Calculated properties

formula; symmetry; system; functional; energy of substitution [eV]
SrRh2P2; P3221; point defect Fe_Rh (site 2 of 2), 1 out of 12; r2SCAN+rVV10; 1.3